Computed values

crystal  space group  system  theory  remark  ionization energy [eV]
ordered Ge₀.₃₁₂₅Si₀.₆₈₇₅  Cm, no. 8  (001)-oriented surface, top layer half a layer of Ge, then Si, Si, Ge, Si, Si, Si, Si, Si and Si, from the bulk band edges  HSE06  -  5.01
Cs₂PaF₇  C2/c, no. 15  (001)-oriented surface, top layer F, then F and Cs, from the bulk band edges  r2SCAN  -  8.23
ordered SnTe₀.₂Se₀.₈  I4, no. 79  (100)-oriented surface, top layer half a layer of SnTe, then SnSe, from the bulk band edges  HSE06  -  4.38
huntite-type LaFe₃(BO₃)₄  -  (112̄3)-oriented surface, top layer 3 O, then B, from the bulk band edges  HSE06  -  7.48
Ca4TiN4  P-1  (101) surface, ending in Ca over CaN, from the bulk band edges  r2SCAN  -  2.04
Ba₄ErRu₃O₁₂  Cm, no. 8  (111̄)-oriented surface, top layer BaO₃, then Ru, from the bulk band edges  r2SCAN  4f levels left out  3.81
alpha-NaFeO2-type KBiSe₂  -  (101̄4)-oriented surface, top layer Se, then KBi, from the bulk band edges  HSE06  -  5.08
V2SiO5  Fddd  (001) surface, ending in half a plane of V over 2 O, from the bulk band edges  r2SCAN+U  -  5.44